ZnGe4Te5 [P3m1]; r²SCAN+rVV10; net spin moment 0.00 μB/atom
LiInCl2 [I4/mcm]; HSE06+D3; net spin moment 0.00 μB/atom
CaGeO3 perovskite [Pnma]; HSE06 hybrid DFT; net spin moment 0.00 μB/atom
GaLuO3 [P6_3/mmc]; r2SCAN meta-GGA; net spin moment 0.00 μB/atom